DFT results

## antifluorite Na₂Te, at 3 gigapascals
DFT-PBEsol results
lowest optical-branch frequency at the BZ center (negative for an imaginary mode): 171.0 1/cm
average κL at 300 K: 6.747 W/mK
mean phonon thermal conductivity κph at 300 K, excluding phonon-isotope scattering: 6.888 W/mK

## Ag2PtCl6 [Fm-3m]
DFT-r2SCAN results
average electron effective mass: 0.54 m₀

## ordered Ta₀.₅Nb₀.₅ZrN₂ [P6̄m2, No. 187]
DFT (LDA) results
electronic DOS in a window of about ±0.2 eV centered on the Fermi energy: 0.359 states/eV per atom

## IrCu₂ [I4/mmm, No. 139]
DFT-r2SCAN results
calculated density: 14.09 g/cm^3
average nearest-neighbour interatomic distance: 2.565 Å
lattice constant a: 2.629 Å
c lattice constant: 10.88 Å
average of the 12 shortest interatomic distances from the Ir site: 2.631 Å

## ZnS [F-43m], on the lattice of ZnSe
DFT-PBEsol results
direction-averaged hole mass mh (harmonic mean): 0.320 m₀
measured: unstrained ZnS (zincblende, F-43m): hole mass 0.59 m_e (300 K)

## 1T-PdTe₂, -4.5% axial strain along [112̄0] at fixed cross-section
DFT-PBEsol results
computed band gap: 0.00 eV
measured: unstrained PdTe2 (C6, P-3m1): band gap 0 eV (a metal, no gap)

## BPSe₄ [I4̄, No. 82]
DFT-r2SCAN results
direction-averaged hole mass mh (harmonic mean): 0.406 m₀

## ordered NaMg₀.₇₅Zn₀.₂₅As [I4̄2m, No. 121]
DFT-PBEsol results
isotropic shear modulus μ (Hill approximation): 22.04 GPa
Hill Young's modulus EH: 55.04 GPa
Γ-point frequency of the computational cell's topmost phonon branch: 335.8 1/cm
energy relative to the composition-weighted average of NaMgAs and NaZnAs in their P4/nmm forms: -0.508 meV atom⁻¹
Hill-averaged Poisson ratio: 0.249
longitudinal sound velocity vl (polycrystalline): 4.444 km s⁻¹